## cubic ReO3
r²SCAN results
λ: 0.232
conduction-electron mean free path at 300 K: 22.94 nm

## tetragonal CsSrH2F [P4/mmm], at 0.5 GPa
HSE06 results
volume per atom: 22.3 Å3/atom

## rhombohedral NaP3 [R-3m]
HSE06@PBE results
calculated E_g: 1.26 eV

## Na4ZnAs2 [R-3m]
GGA-PBEsol results
volume per atom: 26.5 Å3/atom

## WPd2 [Immm], +2% biaxial strain in the (001) plane
EAM (force field) results
strain energy: 10.96 meV atom⁻¹
mean in-plane stress (negative in compression): 5.369 GPa

## 2H-WS2, +6.75% shear strain between [0001] and [1-100]
r2SCAN+D3(BJ) results
calculated E_g (direct): 1.897 eV
experiment: unstrained WS2 (P63/mmc): smallest direct gap = 2.0 eV (300 K, A exciton transition energy, exciton binding not added)

## MgPt6Cu [Fm-3m]
HSE06 results
remark: doubtful
electronic DOS in a window of about ±0.2 eV centered on the Fermi energy: 0.686 states/eV per atom

## triclinic HfZrTiTeS5 [P1]
r2SCAN+D3(BJ) results
volume per atom: 23.3 Å3/atom

## MgCd4S2Te3 [R3m]
r²SCAN results
volume per atom: 30.7 Å3/atom

## tetragonal RhCuAl3 [I4mm]
GGA-PBEsol results
c33: 137.6 GPa
c44: 47.78 GPa
isotropic Poisson ratio (VRH): 0.354
polycrystalline longitudinal elastic wave velocity v_l: 5.662 km s⁻¹
aggregate shear-wave velocity V_S: 2.688 km s⁻¹
Debye temperature Θ_D from the average sound velocity: 375.6 K

## rhombohedral RbMgZnBO3Br2 [R3]
HSE06 results
calculated E_g (direct): 5.529 eV

## cubic Tl2SCl6 [Fm-3m]
GGA-PBEsol results
volume per atom: 24.7 Å3/atom

## tetragonal Ga2AsBi [I-42d]
LDA results
formation energy: -0.14 eV atom⁻¹

## rhombohedral ordered In0.2Al0.8P [R3m], at 3 GPa
r²SCAN results
lowest optical-branch frequency at the BZ center (negative for an imaginary mode): 52.92 cm⁻¹

## tetragonal ordered SrRhGe0.5Si0.5 [P4mm]
GGA-PBEsol results
volume per atom: 23.5 Å3/atom

## cubic Sr3AlO [Pm-3m]
LDA results
lowest optical-branch frequency at the BZ center (negative for an imaginary mode): 81.95 cm⁻¹